TiSn4S2Se8 in P3m1, No. 156, Cl-on-S substitution (Cl_{S}) (site 2 of 2), 1 in 6 / N12 (remark: doubtful: it includes the strain energy of another functional's geometry) / ΔE_sub -0.31 eV